r2SCAN predicts that BaAu₁₁Si [C2/m] has a number of electrons in occupied 5p states per Ba atom of 6.0, a centre of gravity of the occupied Ba 5p states with respect to the Fermi energy of -13.61 eV, a number of electrons in occupied 5d states per Au atom of 9.7, a centre of gravity of the occupied Au 5d states with respect to the Fermi energy of -4.54 eV, a number of electrons in occupied 3p states per Si atom of 3.1 and a centre of gravity of the occupied Si 3p states with respect to the Fermi energy of -4.50 eV. r2SCAN predicts that TiNi6Ga [P4/mmm] has a bulk modulus of 210 GPa. r2SCAN gives Pu₂AsS [R3̄m] a mean imaginary part of the interband dielectric function from 800 to 2500 nm of 20. r2SCAN predicts that SrRhIrAs2 [I-4m2] has an average Bader charge of Sr of 1.42 e, an average Bader charge of Rh of -0.23 e, an average Bader charge of Ir of -0.54 e and an average Bader charge of As of -0.32 e. HSE06 predicts that Tl₂Ba₂PbCu₂O₈ [I4/mmm] has a maximum magnitude of the atomic-sphere moment μ(Cu) of 0.66 μB. r2SCAN+U gives MnSeO3 [Pnma] a m_h* along b of 3.6 mₑ, a hole effective mass along a of 3.7 mₑ and a hole effective mass along the c axis of 5.7 mₑ. r2SCAN+U predicts that Ca₂FeAl₂Si₄BO₁₆ [P1̄] has an elastic stiffness C44 of 84.4 GPa, an elastic stiffness C55 of 61.3 GPa, an elastic stiffness C66 of 80.4 GPa, an elastic stiffness C14 of -9.6 GPa, an elastic stiffness C15 of -0.6 GPa and an elastic stiffness C16 of -0.2 GPa. r2SCAN predicts that ZrPd₆Zn₅ [Cmmm] has a volume-normalized absorption cross section of a small nanosphere in water (400–700 nm) of 14 μm²/μm³ and a volume-normalized absorption cross section of a small nanosphere in water (700–1350 nm) of 5.2 μm²/μm³. r2SCAN predicts that Ta₅Cr₄Ru [P4/mmm] has a number of electrons in occupied 5d states per Ta atom of 3.9, a centre of gravity of the occupied Ta 5d states with respect to the Fermi energy of -2.42 eV, a number of electrons in occupied 3d states per Cr atom of 5.2, a centre of gravity of the occupied Cr 3d states with respect to the Fermi energy of -1.59 eV, a number of electrons in occupied 4d states per Ru atom of 7.3 and a centre of gravity of the occupied Ru 4d states with respect to the Fermi energy of -3.33 eV. r2SCAN predicts that Pt₂Zn₃Sn₂ [P6₃/mmc] has an average Bader charge of Pt of -1.30 e, an average Bader charge of Zn of 0.42 e and an average Bader charge of Sn of 0.68 e. r2SCAN gives Ba₃Pd₂Ag [R3̄c] a L* of 68, an a* value of 1, a CIELAB b* of 6 and a C* (CIELAB color) of 6. r2SCAN+rVV10 gives La6As3P2Te [C2/m] an elastic stiffness C44 of 70.9 GPa, an elastic stiffness C55 of 36.6 GPa, an elastic stiffness C66 of 32.3 GPa, an elastic stiffness C15 of 18.0 GPa, an elastic stiffness C25 of -9.4 GPa and an elastic stiffness C35 of -7.8 GPa.